{"compound": "Lu4N2S2Se", "space_group": "C2/m", "system": "on the lattice of Y4N2S2Se", "method": "hybrid DFT (HSE06)", "computed band gap [eV]": 2.55}
{"compound": "monoclinic Sn3GeSe8", "space_group": "P2/m", "method": "rVV10", "computed band gap [eV]": 0.00}